Relaxed structures from a DFT study of Bi on Y's site in Y2O3 (Ia-3)

They can include metastable forms and reference structures, such as a clean host or a free molecule. Learned potentials proposed many of the starting structures, and made any amorphous part.

A periodic cell (BiO96Y63, charge -2), relaxed in HSE06:
160
Lattice="0 -10.6089 -10.6089 -10.6089 10.6089 0 10.6089 0 -10.6089" pbc="T T T"
O 6.754 -6.67 -20.173
O 9.284 -8.889 -19.685
O 1.531 -1.326 -19.492
Y 7.605 -5.322 -18.566
Y -2.327 0.066 -18.536
Y 5.311 -2.651 -18.209
Y -0.024 2.653 -18.231
O 9.223 -6.331 -17.379
O 3.919 -4.27 -17.414
O 1.382 1.055 -17.398
O 6.341 -6.809 -17.296
O 1.042 -3.856 -17.275
O -1.032 -1.488 -17.226
O 6.788 -3.941 -16.962
O 3.836 -1.388 -16.935
O -1.472 1.385 -16.871
Y 7.959 -7.604 -15.904
Y 5.296 -5.314 -15.919
Y 2.65 -3.006 -15.926
Y -2.646 -2.295 -15.904
Y 0.009 0.001 -15.91
Y 2.653 2.309 -15.916
O 3.802 -6.692 -14.874
O -1.486 -3.919 -14.866
O 9.1 -3.926 -14.869
O 1.501 -1.389 -14.862
O -3.819 1.382 -14.866
O 3.94 -9.568 -14.46
O 4.253 -3.823 -14.546
O -4.26 -1.487 -14.524
O 6.346 -1.51 -14.531
O 1.056 1.493 -14.525
O -1.044 3.812 -14.527
O 6.67 -6.357 -14.428
O 1.384 -4.261 -14.426
O -1.376 -1.044 -14.397
O 3.922 1.041 -14.417
Y 5.289 -7.961 -13.61
Y 0.002 -2.655 -13.609
Y -2.294 -5.3 -13.253
Y 3.006 -5.3 -13.256
Y -3.002 0 -13.259
Y 2.3 -0.004 -13.262
Y -2.304 5.286 -13.26
Y 7.636 -0.062 -13.22
Y 0.068 -7.931 -12.933
Y 5.287 -2.655 -12.91
Y -5.299 -2.648 -12.9
Y -0.001 2.642 -12.914
O 1.386 -6.266 -12.078
O -3.918 -4.261 -12.092
O 6.684 -4.265 -12.115
O 3.887 -1.058 -12.104
O -6.62 -1.033 -12.093
O -1.381 1.033 -12.098
O 1.385 4.233 -12.111
O 4.279 -6.775 -11.992
O -1.042 -3.792 -11.983
O 1.034 -1.493 -11.987
O -4.256 1.499 -11.993
O 6.304 1.458 -11.988
O 4.263 3.813 -11.99
O -1.024 6.689 -12.012
O 1.721 -9.08 -11.93
O 3.813 -3.922 -11.651
O 1.484 1.369 -11.654
O -1.498 3.886 -11.662
O -1.487 -6.621 -11.637
O -3.791 -1.378 -11.648
O 6.691 -1.408 -11.63
Bi 10.177 -0.433 -11.038
Y -2.614 7.634 -10.667
Y 2.654 -7.626 -10.63
Y 0.002 -5.305 -10.597
Y -2.653 -3.004 -10.604
Y 2.643 -2.31 -10.607
Y -5.303 0.007 -10.604
Y -0.005 -0.006 -10.611
Y 5.281 -0.003 -10.609
Y -2.656 2.299 -10.609
Y 7.935 2.364 -10.613
Y 2.648 2.993 -10.616
Y -5.295 5.313 -10.601
Y -0.003 5.28 -10.608
Y 5.295 5.306 -10.608
Y -7.93 -2.329 -10.538
O 1.495 -3.921 -9.55
O -1.492 -1.382 -9.572
O 3.774 1.375 -9.562
O -3.812 3.92 -9.563
O 1.494 6.602 -9.583
O -6.792 1.38 -9.55
O -1.645 9.139 -9.334
O 1.056 -6.793 -9.224
O -4.26 -3.821 -9.223
O -6.264 -1.473 -9.22
O 4.235 -1.507 -9.221
O -1.048 1.482 -9.235
O 1.044 3.773 -9.23
O -4.263 6.792 -9.23
O -1.387 -4.257 -9.105
O 1.371 -1.049 -9.122
O 6.603 1.021 -9.112
O -3.919 1.055 -9.112
O -6.667 4.27 -9.106
O 3.911 4.252 -9.125
O -1.382 6.303 -9.147
Y -0.003 -2.657 -8.306
Y 5.286 2.64 -8.311
Y -5.31 2.652 -8.295
Y -0.007 7.933 -8.24
Y 2.311 -5.311 -7.953
Y -7.624 -0.026 -7.952
Y -2.308 -0.003 -7.963
Y 2.995 -0.011 -7.958
Y -2.999 5.312 -7.97
Y 2.295 5.284 -7.964
Y -0.01 2.646 -7.612
Y -5.291 7.958 -7.612
O -3.92 -1.046 -6.793
O 1.377 1.043 -6.832
O -1.383 4.261 -6.792
O -6.678 6.35 -6.787
O -3.93 9.571 -6.77
O 1.042 -3.813 -6.684
O -1.056 -1.499 -6.719
O -6.337 1.499 -6.664
O 4.254 1.48 -6.695
O -4.257 3.817 -6.675
O -1.505 1.384 -6.371
O 1.482 3.91 -6.352
O 3.814 -1.385 -6.343
O -9.109 3.941 -6.334
O -3.807 6.69 -6.344
Y -2.654 -2.306 -5.318
Y -5.294 0.003 -5.292
Y -0.002 -0.005 -5.325
Y 5.308 -0.003 -5.311
Y 2.642 2.293 -5.321
Y -2.65 2.993 -5.288
Y -10.604 5.312 -5.292
Y -5.3 5.307 -5.297
Y -0.002 5.294 -5.298
Y -7.972 7.608 -5.293
O 1.46 -1.383 -4.301
O -3.815 1.375 -4.259
O -6.79 3.929 -4.254
O 1.023 1.493 -4.003
O -1.406 -1.026 -3.915
O -1.036 3.834 -3.927
O -6.347 6.8 -3.915
O -3.918 4.26 -3.804
O -9.232 6.345 -3.812
Y -0.061 -2.616 -2.971
Y -5.296 2.635 -2.997
Y 2.366 -0.008 -2.671
Y -7.615 5.316 -2.646
O -1.468 1.271 -1.642
O -9.338 8.963 -1.464
O -6.774 6.678 -1.033

A periodic cell (BiO96Y63, charge -3, net moment 1 μB), relaxed in HSE06:
160
Lattice="0 -10.6089 -10.6089 -10.6089 10.6089 0 10.6089 0 -10.6089" pbc="T T T"
O 6.803 -6.693 -20.172
O 9.494 -9.13 -19.799
O 1.376 -1.057 -19.682
Y 7.607 -5.306 -18.566
Y -2.302 -0.002 -18.561
Y 5.291 -2.638 -18.229
Y 0.004 2.648 -18.245
O 9.227 -6.357 -17.411
O 3.922 -4.255 -17.411
O 1.381 1.053 -17.395
O 6.347 -6.8 -17.303
O 1.041 -3.818 -17.282
O -1.021 -1.492 -17.283
O 6.791 -3.926 -16.967
O 3.808 -1.376 -16.94
O -1.481 1.377 -16.939
Y 7.95 -7.611 -15.905
Y 0.02 -5.333 -15.889
Y 5.304 -5.317 -15.913
Y 2.654 -3.005 -15.918
Y -2.632 -2.311 -15.917
Y 0.006 0.003 -15.919
Y 2.652 2.301 -15.916
O 3.805 -6.665 -14.897
O -1.474 -3.911 -14.867
O 9.113 -3.932 -14.888
O 1.5 -1.38 -14.869
O -3.78 1.371 -14.881
O 4.03 -9.54 -14.632
O -4.231 -1.504 -14.555
O 4.269 -3.805 -14.54
O 6.33 -1.492 -14.541
O 1.05 1.487 -14.529
O -1.042 3.806 -14.535
O 6.678 -6.347 -14.437
O 1.392 -4.25 -14.427
O -1.359 -1.046 -14.427
O 3.923 1.038 -14.416
Y 5.246 -7.983 -13.576
Y 0.007 -2.657 -13.612
Y 3.022 -5.307 -13.258
Y -2.985 -0.002 -13.268
Y 2.305 -0.001 -13.262
Y 7.599 -0.001 -13.268
Y -2.305 5.305 -13.271
Y -2.293 -5.305 -13.248
Y 0.033 -7.977 -12.912
Y -5.267 -2.696 -12.929
Y 5.306 -2.649 -12.915
Y 0 2.65 -12.913
Bi 2.69 -9.905 -12.804
O 1.397 -6.266 -12.089
O -3.913 -4.288 -12.065
O 6.684 -4.243 -12.107
O 3.927 -1.033 -12.106
O -1.353 1.035 -12.109
O 1.386 4.241 -12.104
O 4.363 -6.65 -11.996
O -1.042 -3.803 -11.986
O 1.051 -1.49 -11.997
O -6.541 -1.286 -12.004
O -4.191 1.504 -12.01
O 6.336 1.488 -11.986
O 4.264 3.779 -11.988
O -1.09 6.734 -12.012
O -3.755 -1.374 -11.673
O 6.798 -1.384 -11.656
O 1.496 1.374 -11.658
O -1.479 3.91 -11.661
O -1.488 -6.684 -11.64
O 3.825 -3.885 -11.648
O 1.145 -8.984 -11.173
Y -5.381 0.05 -10.683
Y 2.719 -7.587 -10.639
Y 0.014 -5.317 -10.6
Y 5.324 -5.269 -10.594
Y -2.654 -2.993 -10.608
Y -7.971 -2.332 -10.64
Y 2.651 -2.301 -10.61
Y 0.002 -0.004 -10.608
Y 5.31 -0.005 -10.611
Y -2.646 2.301 -10.614
Y 7.974 2.293 -10.613
Y 2.647 2.992 -10.609
Y 0.01 5.319 -10.633
Y 5.302 5.288 -10.609
Y -2.628 7.6 -10.624
Y -0.036 10.537 -10.628
O 1.496 -3.909 -9.569
O -1.474 -1.383 -9.582
O 3.811 1.366 -9.593
O -3.787 3.936 -9.554
O -6.777 1.42 -9.47
O 1.499 6.651 -9.537
O -1.535 9.202 -9.512
O 1.041 -6.735 -9.187
O -4.271 -3.819 -9.227
O -6.357 -1.457 -9.196
O 4.271 -1.508 -9.241
O -1.032 1.483 -9.247
O 1.036 3.798 -9.241
O -4.216 6.81 -9.217
O -1.385 -4.25 -9.108
O 1.384 -1.051 -9.129
O 6.669 1.028 -9.119
O -3.925 1.06 -9.14
O 3.923 4.243 -9.119
O -6.652 4.284 -9.108
O -1.363 6.331 -9.127
Y -0.003 -2.648 -8.294
Y 5.302 2.639 -8.315
Y -5.285 2.652 -8.294
Y 0.015 7.949 -8.305
Y 2.303 -5.309 -7.96
Y -7.61 0.005 -7.967
Y -2.327 -0.003 -7.977
Y 3.009 -0.008 -7.956
Y 2.305 5.295 -7.96
Y -2.977 5.302 -7.95
Y -0.001 2.634 -7.602
Y -5.293 7.943 -7.611
O 1.383 1.031 -6.862
O -3.947 -1.04 -6.8
O 4.267 1.471 -6.752
O -1.365 4.267 -6.776
O -6.663 6.332 -6.81
O -3.898 9.529 -6.819
O 1.042 -3.855 -6.712
O -1.105 -1.497 -6.723
O -6.335 1.504 -6.655
O -4.233 3.815 -6.672
O 3.845 -1.401 -6.375
O -1.561 1.39 -6.421
O 1.502 3.939 -6.387
O -9.114 3.914 -6.336
O -3.799 6.674 -6.341
Y 5.336 -0.004 -5.351
Y 0.002 -5.301 -5.304
Y -2.647 -2.304 -5.31
Y -5.307 0 -5.308
Y -0.004 0.014 -5.283
Y 2.599 2.296 -5.295
Y -2.626 3 -5.288
Y -5.302 5.297 -5.308
Y -7.973 7.609 -5.31
O 1.27 -1.558 -4.552
O -3.818 1.385 -4.26
O -6.785 3.907 -4.267
O 0.715 1.806 -4.247
O -1.101 3.89 -3.887
O -6.339 6.764 -3.929
O -1.427 -1.039 -3.815
O -3.938 4.267 -3.799
O -9.217 6.302 -3.811
Y 0.049 -2.595 -3.02
Y -5.302 2.648 -3.003
Y -7.604 5.29 -2.659
O -1.42 1.025 -1.511
O -9.755 8.847 -1.169
O -6.809 6.595 -1.034

A periodic cell (BiO96Y63, charge -3, net moment 1 μB), relaxed in HSE06:
160
Lattice="0 -10.6089 -10.6089 -10.6089 10.6089 0 10.6089 0 -10.6089" pbc="T T T"
Y 5.297 -5.297 -21.214
O 6.752 -6.673 -20.187
O 9.283 -8.868 -19.668
O 1.703 -1.479 -19.219
Y 7.607 -5.331 -18.579
Y -2.368 0.097 -18.52
Y 5.319 -2.648 -18.21
Y -0.016 2.653 -18.231
O 9.225 -6.33 -17.386
O 3.909 -4.267 -17.431
O 1.406 1.073 -17.394
O 6.339 -6.81 -17.308
O 1.006 -3.875 -17.298
O -1.029 -1.472 -17.216
O 6.784 -3.948 -16.968
O 3.886 -1.386 -16.898
O -1.453 1.401 -16.85
Y 2.632 -2.997 -15.968
Y 7.955 -7.603 -15.912
Y 5.284 -5.313 -15.933
Y -2.642 -2.281 -15.903
Y 0.024 0.004 -15.925
Y 2.666 2.321 -15.906
O 3.794 -6.691 -14.883
O -1.488 -3.909 -14.861
O 9.098 -3.946 -14.899
O 1.508 -1.385 -14.867
O -3.826 1.383 -14.872
O 4.241 -3.822 -14.566
O 3.928 -9.565 -14.456
O -4.26 -1.482 -14.512
O 6.352 -1.521 -14.541
O 1.068 1.496 -14.525
O -1.046 3.802 -14.536
O 6.655 -6.362 -14.446
O 1.382 -4.252 -14.442
O -1.37 -1.033 -14.397
O 3.927 1.048 -14.408
Y 5.28 -7.961 -13.616
Y 0.005 -2.649 -13.615
Y 2.997 -5.296 -13.268
Y -3.001 0.005 -13.262
Y 2.308 -0.005 -13.264
Y -2.313 5.27 -13.276
Y -2.286 -5.294 -13.242
Y 7.663 -0.046 -13.207
Y 0.049 -7.953 -12.929
Y 5.288 -2.657 -12.927
Y -5.308 -2.63 -12.881
Y 0.001 2.637 -12.921
O 1.39 -6.253 -12.073
O 6.666 -4.285 -12.131
O -3.918 -4.249 -12.089
O 3.889 -1.064 -12.106
O -6.612 -1.003 -12.085
O -1.375 1.026 -12.098
O 1.388 4.226 -12.126
O -1.038 6.64 -12.067
O 4.273 -6.779 -12.001
O -1.036 -3.775 -11.982
O 1.039 -1.493 -11.99
O 6.258 1.447 -11.976
O -4.246 1.513 -12
O 4.261 3.83 -11.99
O 1.724 -9.078 -11.915
O 3.807 -3.924 -11.661
O 6.693 -1.423 -11.652
O 1.486 1.367 -11.658
O -1.502 3.87 -11.677
O -1.485 -6.584 -11.607
O -3.782 -1.367 -11.645
Bi -0.391 9.865 -10.92
Y -2.63 7.6 -10.669
Y 2.651 -7.625 -10.632
Y 0.011 -5.299 -10.597
Y 5.305 -5.304 -10.61
Y -2.651 -2.999 -10.604
Y 2.649 -2.31 -10.61
Y -5.304 0.019 -10.604
Y 0 -0.006 -10.613
Y 5.296 -0.019 -10.608
Y -2.651 2.298 -10.611
Y 7.963 2.341 -10.641
Y 2.648 2.993 -10.619
Y -0.006 5.284 -10.629
Y -7.958 -2.322 -10.495
O -1.487 -1.379 -9.572
O 3.767 1.369 -9.566
O -3.812 3.915 -9.566
O 1.502 6.57 -9.617
O 1.505 -3.913 -9.544
O -6.783 1.391 -9.539
O 1.064 -6.784 -9.22
O -4.25 -3.824 -9.221
O -6.213 -1.459 -9.225
O 4.235 -1.513 -9.218
O -1.044 1.48 -9.237
O 1.037 3.761 -9.239
O -1.392 6.265 -9.168
O -4.288 6.762 -9.227
O -1.915 9.087 -9.218
O -1.381 -4.247 -9.101
O 1.374 -1.047 -9.126
O 6.589 1.034 -9.11
O -3.912 1.064 -9.107
O -6.663 4.272 -9.104
O 3.905 4.253 -9.13
Y 0.002 -2.654 -8.305
Y 5.281 2.644 -8.325
Y -5.301 2.659 -8.29
Y -0.049 7.959 -8.272
Y 2.32 -5.307 -7.953
Y -2.305 -0.001 -7.963
Y 2.995 -0.011 -7.959
Y -3.003 5.307 -7.97
Y 2.275 5.291 -7.978
Y -7.569 -0.019 -7.905
Y -0.013 2.647 -7.613
Y -5.275 7.964 -7.614
O -3.907 -1.044 -6.794
O 1.371 1.039 -6.835
O -1.389 4.254 -6.789
O -6.667 6.353 -6.784
O 1.047 -3.814 -6.689
O -1.053 -1.499 -6.72
O 4.249 1.481 -6.695
O -4.254 3.826 -6.665
O -3.946 9.586 -6.738
O -6.307 1.516 -6.638
O -1.51 1.385 -6.369
O 1.475 3.905 -6.356
O 3.815 -1.387 -6.349
O -9.096 3.948 -6.333
O -3.798 6.698 -6.344
Y -2.653 -2.313 -5.321
Y -5.271 0.004 -5.272
Y -0.008 -0.006 -5.319
Y 5.292 -0.006 -5.298
Y 2.633 2.291 -5.322
Y -2.643 2.995 -5.269
Y -10.602 5.304 -5.302
Y -5.291 5.317 -5.287
Y -0.008 5.299 -5.305
Y -7.968 7.608 -5.299
O 1.457 -1.384 -4.341
O -3.814 1.381 -4.253
O -6.784 3.944 -4.246
O 1.02 1.49 -4.004
O -1.403 -1.051 -3.909
O -1.032 3.853 -3.923
O -6.344 6.812 -3.906
O -3.913 4.268 -3.794
O -9.226 6.332 -3.829
Y -0.051 -2.645 -2.994
Y -5.291 2.637 -2.985
Y 2.343 -0.01 -2.661
Y -7.611 5.332 -2.636
O -1.578 1.398 -1.775
O -9.256 8.886 -1.561
O -6.773 6.699 -1.011
